{"compound": "V₂AlC", "space_group": "P6₃/mmc, no. 194", "system": "Nb dopant on an Al site", "method": "r²SCAN", "μ(Nb) [μ_B]": 0, "defect relaxation volume [Å3]": 4.1, "d_min(Nb-V) [Å]": 2.75, "d_min(Nb-Al) [Å]": 2.88}
{"compound": "lone Cr adatom on Cl/Si(111) with every first-layer Si atom bearing one Cl", "method": "r²SCAN+rVV10", "remark": "the adatom is metastable, as it's lower once it enters or rearranges the surface", "d(ad–Cl), shortest, most stable site [Å]": 2.43, "vertical adatom height in the most favourable adsorption site, referenced to the clean surface's outermost atom [Å]": -0.27, "magnitude of the adatom's Hirshfeld magnetic moment (spin only) at the lowest-energy site [μ_B]": 4.14}
{"compound": "the aqueous cleavage of the Zn-O bond of Zn(OH)(H2O)2-OZn(OH)(H2O)2 (a cluster model of an oxide of In, Ga, Zn or Sn, such as IGZO or ITO) by water (helped by NH3)", "system": "3 further explicit waters, etchant at 1 mol/L, hydrolysis", "method": "r²SCAN-D4/SMD//B3LYP-D4", "remark": "this method missed its lab check; includes the metal's uptake of water; the metal may hold too few waters; forms with a further bridge, which can be much lower, were left out", "ΔG‡ (Zn–O cleavage, 25 °C, vs. separated reactants) [kJ/mol]": 3.5}
{"compound": "HfB₂", "space_group": "P6/mmm, no. 191", "system": "Si dopant on a Hf site", "method": "r²SCAN", "remark": "not checked against measurements; may not be converged with the cell's size", "Si impurity formation energy, referenced to bulk Si and bulk Hf [eV]": 6.59}
{"compound": "4H-SiC", "system": "Li dopant on a C site, 4H, C k site, +1 charge state, off-center Li, resembling a vacancy–interstitial pair", "method": "HSE06", "remark": "from a small supercell, whose images affect the defect strongly", "shortest Li–C distance among the neighbors of Li and of its initial site [Å]": 1.89, "Li–C stretching force constant for the nearest C among the neighbors of Li and of its initial site [eV/Å²]": 5.7, "distance r(Li–C) for the 2nd to 3rd nearest of the C atoms adjacent to Li or to its site before relaxation [Å]": 1.93, "Li–C stretching force constant for the 2nd to 3rd nearest C atoms among the neighbors of Li and of its initial site [eV/Å²]": 4.7, "lithium–silicon separation (2 closest Si atoms neighbouring Li or its initial position) [Å]": 2.21, "spring constant for stretching between lithium and each of the 2 closest silicon atoms adjacent to it or to its initial position [eV/Å²]": 6.0}
{"compound": "wurtzite-type AlN(0001) capacitor with Ti-terminated TiN(111) electrodes at zero bias", "system": "8 cation planes thick, rock-salt TiN strained to fit the film, abrupt single-domain model, with 1/3 N added for each outermost cation at its top interface, at the bottom electrode", "method": "r²SCAN+rVV10", "remark": "this method missed its lab check; includes any change in the interface's bonding", "change in electron barrier height on polarisation reversal (pointing away from the electrode minus towards it) [eV]": -0.39, "effective electrode screening length (λ_eff) [Å]": -0.013}
{"compound": "a single F adatom on Ag(100)", "method": "r²SCAN+rVV10", "d(ad–Ag), shortest, most stable site [Å]": 2.41, "vertical adatom height in the most favourable adsorption site, referenced to the clean surface's outermost atom [Å]": 1.22, "net atomic charge from Bader analysis at the most stable site [e]": -0.74, "magnitude of the adatom's Hirshfeld magnetic moment (spin only) at the lowest-energy site [μ_B]": 0.00}
{"compound": "aqueous cleavage of the Si-N bond of Si(OPO(OH)2)(OH)2-NHSiH3 (a cluster model of nitride in phosphoric acid) by HF with H3O⁺", "system": "extra explicit H2O: 3, etchant: 1 mol/L, preassociated, mechanism: associative", "method": "r²SCAN-D4/SMD//B3LYP-D4", "remark": "this method missed its lab check", "relative Gibbs energy of the pre-reactive complex (25 °C, separated reactants as zero) [kJ/mol]": -9.5}
{"compound": "a-InGaZnO (In:Ga:Zn = 1:1:4)", "system": "O vacancy with one H 3.6 Å away (charge 0; as H on metal; the missing O was bonded to 2 In and 2 Zn; the metals nearest to the vacant site are In at 1.9 Å, In at 2.2 Å, Zn at 2.3 Å, Zn at 2.5 Å and In at 3.5 Å)", "method": "LAK on r²SCAN geometries", "remark": "not checked against measurements; a learned potential made the glass; it may ionize in a larger cell; this form is never the stable one in HSE06", "overall ESR hyperfine broadening from In, Ga and H nuclei (standard deviation σ) [mT]": 264.7, "square root of the second central moment of the full EPR spectrum due to In, Ga and H hyperfine interactions without the nucleus contributing most [mT]": 97.6, "spin participation number divided by the number of atoms in the cell (N ≈ 160)": 0.056}
{"compound": "amorphous ternary oxide containing indium and gallium in a mole ratio of 1 to 1", "system": "O atom (bonded to 2 In and 1 Ga at 1.93 to 2.17 Å), quenched structure 7, no defects", "method": "r²SCAN", "remark": "such values missed their lab check; a learned potential made the glass", "¹⁷O C_Q [MHz]": 6.02, "η_Q": 0.47}
{"compound": "O interstitial near the amorphous HfO₂/amorphous InGaZnO₄ interface", "system": "1.1 Å into the amorphous HfO2 from interface 2, bonded to 1 Hf + 1 O + 1 Zn at charge +2, bonded to 3 Hf at charge -2", "method": "HSE06", "remark": "one site in one model; its depth differs with its charge", "total spin magnetic moment (q = +1) [μ_B]": 1, "distance from the O atom to its nearest bonded neighbour, O, charge state +1 [Å]": 1.435, "atomic charge of O in the intrinsic atomic orbital basis, charge state +1 [e]": -0.54, "largest atomic Hirshfeld spin population, on O, charge state +1 [μ_B]": 0.81}
{"compound": "NiAl", "space_group": "Pm3̄m, no. 221", "system": "Ru_Ni–O_Ni pair (with O off-center), CsCl structure, supercell of 108 lattice sites, interatomic distance 4.34 Å, site-to-site distance 4.96 Å, 1 shared host neighbour(s), O bonded to 4 Al and 1 Ni", "method": "r²SCAN", "excess relaxation volume of the pair over the two separated defects combined [Å3]": 0.0, "maximum displacement d_max of the host atoms [Å]": 0.30, "Ru Bader charge [e]": -2.97, "d_min(Ru-Al) [Å]": 2.50, "off-centre shift of ruthenium relative to its lattice site [Å]": 0.03, "O Bader charge [e]": -1.72}
{"compound": "Si-terminated ZrSi₂(021) surface with one Si atom at 0.4 Å depth replaced by Zn", "system": "axes labelled so that c < a < b", "method": "rev-vdW-DF2", "remark": "this method missed its lab check on pure metals", "E_f(Zn_Si) with respect to solid Zn and Si [eV]": 0.41, "energy change on moving the impurity to this site from an equivalent site 5.3 Å below the surface [eV]": -0.33}
{"compound": "gaseous SiH3(OCH2CF3)", "system": "name: (2,2,2-trifluoroethoxy)silane", "method": "G0W0@ωB97X-D3(BJ)//ωB97X-D3(BJ)", "ionisation energy of occupied level 1, counted from the highest, degenerate levels grouped [eV]": 11.6, "ionisation energy of occupied level 2, counted from the highest, degenerate levels grouped [eV]": 12.3, "ionisation energy of occupied level 3, counted from the highest, degenerate levels grouped [eV]": 13.4, "ionisation energy of occupied level 4, counted from the highest, degenerate levels grouped [eV]": 15.2, "ionisation energy of occupied level 5, counted from the highest, degenerate levels grouped [eV]": 15.4, "ionisation energy of occupied level 6, counted from the highest, degenerate levels grouped [eV]": 15.7}
{"compound": "a single Cr adatom at an A step (with a square microfacet) of Pd(111)", "method": "transition-state theory on r²SCAN+rVV10 with PBEsol's prefactor", "remark": "this method missed its lab check on barriers; the slab's magnetism may be an artefact; only a scale, as the barrier is under 3 kT", "k_terrace per path for hopping (T = 100 °C) [s⁻¹]": 1.7e+11, "k_terrace per path for hopping (T = 250 °C) [s⁻¹]": 3.5e+11, "k_terrace per path for hopping (T = 400 °C) [s⁻¹]": 5.3e+11}
{"compound": "Br-modified a-HfO₂ (O → 2 Br, 0.8 per nm²), initially bare", "system": "recoil ejection of HfBr from the surface, whole HfBr group kicked away from the surface along its normal, ligands shared with neighbours included, 5 Hf-O and 1 Br-Hf surface bonds, Hf 1.65 Å below the topmost atom, 1.19 nm² slab cell at 0 K", "method": "PBEsol on r²SCAN geometries", "remark": "not checked against measurements; a learned potential made the glass", "ΔE for removal of neutral HfBr to infinity (all atoms frozen) [eV]": 20.59}
{"compound": "β-Si₃N₄(0001) bearing 6.0 NH₂ groups and 6.0 NH groups per nm²", "system": "reaction N-SiH2(NEt2)* + NH2 → N-SiH(NH2)(NEt2)* + H (ligand's substitution by a radical; following N-H* + SiH2(NEt2)2 → N-SiH2(NEt2)* + HNEt2; the grafted Si is bonded to one NH of the surface), 1.50 nm² simulation cell", "method": "r²SCAN+rVV10", "remark": "not checked against measurements; a barrierless path may exist; a higher saddle may lie on the way; a lower path may exist; an electron probably moves on adsorption; the surface has already gained unpaired spins", "energy barrier measured from the adsorbed state [eV]": 0.61}
{"compound": "the third transition state in the aqueous cleavage of the Si-O bond of Si(OSiH3)(OH)2-OSiH3 (a cluster model of SiO2) by HF2⁻", "system": "4 further explicit waters, etchant at 1 mol/L, associative path; at this point: Si-O breaks", "method": "ωB97M-V/SMD//B3LYP-D4", "Wiberg bond order between the central Si and the leaving O": 0.21, "IAO atomic charge at the Si centre [e]": 1.93, "IAO charge q(O) of the leaving atom [e]": -0.87}
{"compound": "BH₂ on Ir(111) with 2.5 Me-amd nm⁻² preadsorbed", "system": "1.61 nm² cell, Me-amd: N,N'-dimethylacetamidinate", "method": "rev-vdW-DF2", "remark": "this method missed its lab check on clean surfaces", "reaction energy of formation from gaseous BH₃ and gaseous H₂ [eV]": -2.11}
{"compound": "dmbd adsorbed on Al/Ru-terminated RuAl(110)", "system": "dmbd: 2,3-dimethylbutadiene", "method": "RPBE//rev-vdW-DF2", "remark": "the same calculation in rev-vdW-DF2 missed its lab check on binding energies", "ΔG_ads (harmonic approximation, 200 °C, 10 Pa) [eV]": 0.64, "ΔG_ads (harmonic approximation, 300 °C, 10 Pa) [eV]": 0.92, "ΔG_ads (harmonic approximation, 400 °C, 10 Pa) [eV]": 1.21}
{"compound": "CH₃C(CH)N* → CH₂C(CH)N* + H* step on a θ-CuAl₂(101) slab with mixed Al/Cu termination", "method": "rev-vdW-DF2", "remark": "not checked against measurements; the surface itself rearranges", "ΔE of reaction with adsorbates at infinite separation [eV]": 0.33}
{"compound": "InSb (F-43m) with Zn replacing 1.56% of the In atoms (2.3×10²⁰ cm⁻³)", "system": "periodic impurities in the neutral charge state, lattice vectors from r2SCAN+rVV10 before doping", "method": "r²SCAN", "remark": "the same calculation in HSE06 missed its lab check", "change in conductivity effective mass on including SOC (pristine host, rigid-band model, same hole density) [%]": 20}
{"compound": "W/o-HfO₂/W stack in short circuit ((001)-oriented Pca2_1 film, (110)-oriented metal)", "system": "8 cation planes thick, bcc W strained to fit the film, abrupt single-domain model, polarization counted from cubic fluorite, with 1/2 O removed and 1/2 N added for each outermost cation at its top interface, polarized away from the top interface", "method": "RPBE on r²SCAN+rVV10 geometries", "remark": "not checked against measurements; includes any change in the interface's reconstruction", "energy change from the stoichiometric interface (relative to O2 and N2 at 0 K, uncorrected) [eV per O replaced]": 1.85}
{"compound": "reaction Si3H8* → SiH3SiH2* + SiH3* on Si-terminated MnP-type RhSi(011) (axes b < a < c) precovered with 4.4 CH2CHCH2 per nm²", "system": "periodic surface cell of 1.58 square nanometres", "method": "harmonic transition-state theory on RPBE//rev-vdW-DF2", "remark": "no saddle, and the path may rise further", "base-10 logarithm of the reaction probability per incident gas molecule at 300 °C, if not blocked by the layer": -31.1}
{"compound": "HfZrO4", "space_group": "Cmmm", "system": "Re on Hf's site", "method": "DD-RSH-CAM", "max. stable charge state q [e]": 3}
{"compound": "polar o-phase (Pca21) ZrO₂ containing uncompensated O vacancies at a site concentration of 1.56%", "system": "film normal (001), -2% biaxial strain, Zr₃₂O₆₃ supercell, collective polarization reversal through Pbcm (No. 57), oxygen crossing the cation planes", "method": "r²SCAN+rVV10", "remark": "not checked against measurements", "energy barrier to polarisation reversal, ΔE_b [meV per formula unit]": 107.0, "energy of the switched state relative to the initial state, with the dopant sites unchanged [meV per formula unit]": 0.1, "spontaneous polarisation along c, taken as half the switched charge [μC cm⁻²]": 63.9}
{"compound": "Zn on In's site beside a vacancy of Se in free-standing monolayer InSe", "method": "HSE06", "remark": "such values missed their lab check", "charge-state transition level (0/+) referenced to the VBM [eV]": 0.96, "charge-state transition level (0/+) under the CBM [eV]": 1.31, "(+1/0) transition level referenced to vacuum [eV]": -5.48, "charge-state transition level (-/0) referenced to the VBM [eV]": 1.26, "charge-state transition level (-/0) under the CBM [eV]": 1.00, "(0/-1) transition level referenced to vacuum [eV]": -5.17}
{"compound": "interstitial Ti solute atom in hydrogen-containing amorphous silicon nitride (SiN:H, 20% H)", "system": "charge state 0, ground-state site in each structural model, averaged over models", "method": "r²SCAN+rVV10 on r²SCAN geometries", "remark": "not checked against measurements; the glass is a bond-switching model", "dissolution energy relative to bulk Ti [eV]": -0.66, "solution energy referenced to the isolated Ti atom [eV]": -5.53}
{"compound": "amorphous In-Zn oxide (In:Zn = 1:5)", "system": "Zn atom (bonded to 5 O; 3.70 Å from the defect) at interstitial H (charge +1; as a hydroxyl; nearest metals Zn at 2.2 Å, Zn at 2.3 Å, Zn at 2.5 Å, Zn at 2.8 Å and Zn at 2.9 Å)", "method": "r²SCAN", "remark": "not checked against measurements; a learned potential made the glass; without the cell's charged background, about 0.2 eV higher per unit of positive charge; with the core hole its sign may differ", "initial-state Zn 1s core-level shift (CLS) from the mean Zn binding energy in the defect-free film [eV]": 0.05, "initial-state zinc 1s core-electron binding energy minus that of the same atom without the defect [eV]": 0.14}
{"compound": "m-HfO₂(001)/a-SiO₂ heterostructure", "system": "O atom (bonded to 4 Hf at 2.14 to 2.27 Å; 2.4 Å from the defect's centre; 5.1 Å into the monoclinic HfO2 from the interface) at an O vacancy (charge 0; 5.9 Å into the monoclinic HfO2 from the interface) in a stack", "method": "PBEsol ΔSCF on HSE06 geometries", "remark": "atoms' shifts narrowly missed their lab check; one small model of the interface", "change in the same atom's O 1s binding energy on introducing the defect [eV]": 0.12, "initial-state term of ΔE_B(O 1s) relative to the same atom in the defect-free model [eV]": 0.21, "final-state component of the O 1s CLS vs. the same atom in the defect-free cell [eV]": -0.09}
{"compound": "bixbyite In₂O₃", "space_group": "Ia3̄, no. 206", "system": "Tc dopant on an In site, charge +3, spin 1/2, on the In site with 6 O at a mean 2.19 Å, about C2 symmetry, nucleus: O with 4 In at 2.12 to 2.24 Å, 4.2 Å from the atom with the most spin, mean of 2 alike", "method": "HSE06", "isotropic part of the ¹⁷O hyperfine tensor [MHz]": -3.23, "anisotropic ¹⁷O hyperfine coupling constant b (A∥ = a + 2b) [MHz]": -1.36, "¹⁷O quadrupole coupling constant [MHz]": -1.28, "quadrupolar asymmetry parameter η_Q": 0.46, "atomic spin population (Voronoi partitioning) [electrons]": 0.007, "p-projected spin magnetization within the atom's PAW sphere [electrons]": 0.006}
{"compound": "a-InGaZnO (In:Ga:Zn = 3:1:1)", "system": "In atom (bonded to 6 O; 2.32 Å from the defect) at interstitial H (charge +1; as a hydroxyl; nearest metals In at 2.3 Å, In at 2.6 Å, In at 2.7 Å, In at 2.9 Å and In at 3.3 Å)", "method": "r²SCAN", "remark": "such values missed their lab check, which had only other elements; a learned potential made the glass; includes a lasting rearrangement of the glass", "QCC C_Q for In-115 [MHz]": -97, "η_Q": 0.60}